Task: estimate the HSE06 hybrid DFT result for ScC3O6H3 in R3m (on the lattice of YC3O6H3).
Answer: theoretical band gap 5.03 eV